amorphous SiO2 with a free OH density of 1.4 nm⁻², etch step (*O)SiF3 + HF(g) → *OH + SiF4(g) (HF breaking the last Si-O back bond; once the site has reacted with 2 HF), reaction site: Si, initial bonds to F: 1.56, 1.57 and 1.58 Å, to O: 1.59 Å, bond broken: 1.59 Å, cell area: 1.45 nm² | r2SCAN+rVV10 (remark: one patch of a glass that a learned potential made; one site of one small amorphous model; the surface is metastable, as it has a lower form) | change in zero-point energy from the adsorbed reactant to the transition state -0.10 eV | transition-state ZPVE relative to that of the separated reactants 0.00 eV | ZPE correction to the reactant adsorption energy 0.09 eV | zero-point energy correction to the reaction energy from separated reactants to separated products 0.06 eV
Si(111):H with one H per top Si, etch step (*Si)GeHF2 + H2O(g) → *SiH + GeHF2(OH)(g) (H2O breaking the last Ge-Si back bond), 1.15 nm² supercell | r2SCAN+rVV10 | ZPVE correction to the activation barrier from the adsorbed state -0.15 eV | difference in zero-point vibrational energy between the transition state and the separated reactants -0.06 eV | zero-point correction to the adsorption energy before reaction 0.08 eV | zero-point energy correction to the reaction energy, from separated reactants to separated products -0.01 eV
Si(001)-(2×1), bare except at the reaction site, reaction Cl* + H* → HCl(g) (recombinative desorption) at the two atoms of one dimer (Ge-Cl and Ge-H), 2.36 nm² supercell | r2SCAN+rVV10 | ZPE correction to Ea -0.08 eV | zero-point energy correction to the reaction energy to the separated products -0.06 eV